Simulation summary

With DFT-r2SCAN, we obtain for intermetallic MoRh₄Pt₃ in I4/mmm, No. 139 a states at the Fermi level of 0.89 per eV per atom.

Calculations on intermetallic Sr₈Al in I4/mmm, No. 139 with DFT-r2SCAN yield a states at the Fermi level of 0.80 per eV per atom.

With r2SCAN+rVV10, we obtain for Ag₂PbIrCl₈ (silver lead iridium chloride) in P2/m, No. 10 a states at the Fermi level of 0.52 per eV per atom.

Calculations on intermetallic FePd₁₅Sn₄ in P4/mmm, No. 123 with DFT-r2SCAN yield a states at the Fermi level of 0.39 per eV per atom.

Calculations on intermetallic Ca₂IrGa₁₂ in P4/mmm, No. 123 with DFT-r2SCAN yield a states at the Fermi level of 0.29 per eV per atom.

With DFT-r2SCAN, we obtain for intermetallic Au₃InGa₇ in R3̄c, No. 167 a states at the Fermi level of 0.37 per eV per atom.

With DFT-r2SCAN, we obtain for AgAu7 in Fm-3m a states at the Fermi level of 0.26 per eV per atom.

With DFT-r2SCAN, we obtain for intermetallic La₂NiAu₃Sn₄ in P4̄m2, No. 115 a states at the Fermi level of 0.49 per eV per atom.

With DFT-r2SCAN, we obtain for BaAu₇Ge₂ (barium gold germanide) in Cmmm, No. 65 a states at the Fermi level of 0.27 per eV per atom.

With DFT-r2SCAN, we obtain for Hf₄Co₄Si₇ (hafnium cobalt silicide) in I4/mmm, No. 139 a states at the Fermi level of 0.34 per eV per atom.

Calculations on ThVB4 in Cmmm with DFT-r2SCAN yield a states at the Fermi level of 0.090 per eV per atom.

Calculations on ordered Sr₀.₅Ca₀.₅GaAl in P3̄m1, No. 164 with DFT-r2SCAN yield a states at the Fermi level of 0.29 per eV per atom.

With DFT-r2SCAN, we obtain for EuIrGe₃ (europium iridium germanide) in I4mm, No. 107 a states at the Fermi level of 0.46 per eV per atom.

With DFT-r2SCAN, we obtain for ordered Rh₂ZnIn₀.₅Ga₀.₅ in P4/mmm, No. 123 a states at the Fermi level of 0.29 per eV per atom.

Calculations on Zr4GaN2 in Cmcm with DFT-r2SCAN yield a states at the Fermi level of 0.34 per eV per atom.

Calculations on MgCu4Sb in F-43m with DFT-r2SCAN yield a states at the Fermi level of 0.33 per eV per atom.

Calculations on Ta₄WS₈ (tantalum tungsten sulfide) in P6₃/mmc, No. 194 with DFT-r2SCAN yield a states at the Fermi level of 0.065 per eV per atom.

Calculations on intermetallic MgCoCu in Imma, No. 74 with DFT-r2SCAN yield a states at the Fermi level of 0.53 per eV per atom.

Calculations on CaPd₂P₂ (calcium palladium phosphide) in P4/mmm, No. 123 with DFT-r2SCAN yield a states at the Fermi level of 0.32 per eV per atom.

With DFT-r2SCAN, we obtain for Ni₅Ge₃ (nickel germanide) in Cmmm, No. 65 a states at the Fermi level of 0.45 per eV per atom.

Calculations on Zr₄ZnP (zirconium zinc phosphide) in P4/mcc, No. 124 with DFT-r2SCAN yield a states at the Fermi level of 0.76 per eV per atom.

With DFT-r2SCAN, we obtain for SrCu4F12 in Im-3 a states at the Fermi level of 0.080 per eV per atom.

With DFT-r2SCAN, we obtain for La₁₀MgGa₉O₃₀ (lanthanum magnesium gallium oxide) in P1̄, No. 2 a states at the Fermi level of 0.35 per eV per atom.

Calculations on intermetallic YCo₅Ga₇ in Imm2, No. 44 with DFT-r2SCAN yield a states at the Fermi level of 0.44 per eV per atom.

Calculations on La3Ag5Al6 in Pmmn with DFT-r2SCAN yield a states at the Fermi level of 0.50 per eV per atom.

With DFT-r2SCAN, we obtain for intermetallic LaScRh₂Ga₂ in P3̄m1, No. 164 a states at the Fermi level of 0.76 per eV per atom.

With DFT-r2SCAN, we obtain for WPt₂Ge₃ (tungsten platinum germanide) in Pmc2₁, No. 26 a states at the Fermi level of 0.20 per eV per atom.

Calculations on TlBaCu2Cl6 in C2/c with r2SCAN+U+rVV10 yield a states at the Fermi level of 0.11 per eV per atom.

With DFT-r2SCAN, we obtain for intermetallic RuRh₂ in I4/mmm, No. 139 a states at the Fermi level of 0.93 per eV per atom.

Calculations on intermetallic RuRhSn₄ in I4/mcm, No. 140 with DFT-r2SCAN yield a states at the Fermi level of 0.43 per eV per atom.

With DFT-r2SCAN, we obtain for intermetallic ScRu₂ in P6₃/mmc, No. 194 a states at the Fermi level of 1.01 per eV per atom.

Calculations on TiCu₂P₂ (titanium copper phosphide) in P6₃/mmc, No. 194 with DFT-r2SCAN yield a states at the Fermi level of 0.38 per eV per atom.